crystal; symmetry; case; functional; result
K₄Hf₂(O₂)F₁₀; C2/m; -; r²SCAN+rVV10; "D_calc 3.86 g/cm³; E_compound − E_competing phases 148 meV/atom; energy of cohesion 5.09 eV atom⁻¹"
TaVNiB2; Imm2; -; r2SCAN meta-GGA; net spin moment 0.00 μB/atom
MgCo6Ge6; P-62m; -; r2SCAN meta-GGA; incompressibility 175 GPa
tantalum dioxybromide; P4/mmm; -; r2SCAN meta-GGA; "D_calc 5.81 g/cm³; E_compound − E_competing phases 25 meV/atom; energy of cohesion 6.22 eV atom⁻¹"
Sr₂InO(OH)₃; R3m; gap: G0W0; the Bethe-Salpeter equation (on r²SCAN's bands, from G0W0's gap), with any spin-orbit correction; excitation energy of the lowest optically active exciton, including any spin-orbit correction 2.59 eV
Ni₇Fe₂S₈; R3̄m; -; r2SCAN meta-GGA; net spin moment 0.00 μB/atom
ZrGeO4; I41/amd; wavelength: 193, thickness: 1200, diameter: 40, bias: 3, gap: HSE06, bands: semilocal; a photodiode's simulation (drift-diffusion, with HSE06's gap and AMSET on r²SCAN's bands); "photodiode cut-off frequency 2.70 GHz; quantum efficiency at a wavelength of 193 nm 1 %; bandwidth × quantum efficiency 0.01 GHz; saturation current density J_sat 1397.6 A/cm²"
cubic indium germanate; -; -; HSE06 hybrid DFT; enthalpy of formation -1.66 eV atom⁻¹
LaIr₄Sn₃Sb₉; R3; temperature: 300; r²SCAN+rVV10; κ_ph ∥ c (300 K, BTE, r2SCAN) 2.97 W m-1 K-1
LiZr₂Rh₂CuSn₂; R3m; -; r²SCAN+rVV10; volume per atom 16.6 A^3/atom
Al₄Si₄C₇; R3̄m; temperature: 300; Boltzmann equation in r²SCAN; "average lattice thermal conductivity at 300 K (r2SCAN) 70.13 W m-1 K-1; κ_lat along the lowest-conductivity axis (T = 300 K, BTE, r²SCAN) 43.46 W m-1 K-1; ratio of maximum to minimum directional lattice thermal conductivity at 300 K from the Boltzmann transport equation with the r2SCAN functional 1.92; mean relative phonon linewidth at 300 K (r2SCAN) 0.5 %; relative coherence contribution to the lattice thermal conductivity at 300 K (BTE, r2SCAN) 1.00 %"
YBi7Au4O18; P1; -; r²SCAN with the gap of HSE06, with independent particles; "film extinction coefficient at 633 nm 0.00; Re(ñ) of the film at 633 nm 2.55"
ThV(BO3)2; R-3; -; r²SCAN+U; "D_calc 5.80 g/cm³; E_compound − E_competing phases 32 meV/atom"
PbSnSe2; P21/c; (010) surface; r²SCAN+rVV10; ionization potential 4.58 eV
Ca₄CoHf₅Ti₅TaO₂₈; P1; -; r²SCAN+rVV10; "D_calc 6.51 g/cm³; E_compound − E_competing phases 21 meV/atom; energy of cohesion 7.10 eV atom⁻¹"
SrAl₄; I4/mmm; -; r2SCAN meta-GGA; incompressibility 57 GPa
Sc₃NbN₄; P6₃/mmc; -; r2SCAN meta-GGA; net spin moment 0.00 μB/atom
Tl₂SiTe₂Se; P2₁/c; -; r²SCAN+rVV10; enthalpy of formation -0.35 eV atom⁻¹
K2NaAgAl4S8; P212121; (001) surface; r²SCAN+rVV10; surface energy per unit area 0.58 J m⁻²
CuGaS2; Pna21; (010) surface; r2SCAN meta-GGA; surface energy per unit area 0.51 J m⁻²
SrBe3O4; P-62c; -; r2SCAN meta-GGA; static dielectric constant 8.3
Fe₈OsAl₆Si₉; P1̄; temperature: 600; Boltzmann equation in r²SCAN; "⟨Γ/ω⟩ (phonon BTE, r2SCAN, 600 K) 1.81 %; relative coherence contribution to the lattice thermal conductivity at 600 K (BTE, r2SCAN) 20.58 %"
Sr₃YO₄; I4/mmm; -; r2SCAN meta-GGA; "smallest principal value of ħω_p 3.14 eV; median-to-maximum ratio of the plasma frequencies along the three principal axes 1; total solar absorptance of a smooth, flat surface 47 %; light transmittance τ_v of a layer of thickness 10 nm under daylight illumination 97 %; −ε′/ε″ (633 nm) 1.55; reflectance R at λ = 633 nm 58 %"
Mo2P; P-62m; -; r2SCAN meta-GGA; "rms Fermi velocity 3.54 10⁵ m/s; ω_p (E ∥ a) 3.16 eV; ħω_p,b 3.16 eV; c-axis plasma energy ħω_p 5.31 eV"